Calculated properties

Task: estimate the r2SCAN+rVV10 result for the rubidium silver gold chloride Rb2AgAuCl6 in I4/mmm.
Answer: E_hull 0.0 meV per atom, cohesive energy 2.97 eV atom⁻¹, ρ 4.18 g/cc and ΔE_f with SOC -1.326 eV atom⁻¹

Task: estimate the DFT-r2SCAN result for Li4RhNbO6 in C2.
Answer: E_hull 14 meV per atom, cohesive energy 5.15 eV atom⁻¹ and ρ 4.88 g/cc

Task: estimate the DFT-r2SCAN result for the rubidium silver fluoride Rb6AgF12 in R-3.
Answer: E_hull 65 meV per atom, cohesive energy 3.08 eV atom⁻¹ and ρ 3.43 g/cc

Q: What does DFT-r2SCAN give for Fe1 S1 Se1 in P2/m?
A: The E_hull is 60 meV per atom, the cohesive energy is 3.74 eV atom⁻¹ and the ρ is 6.14 g/cc.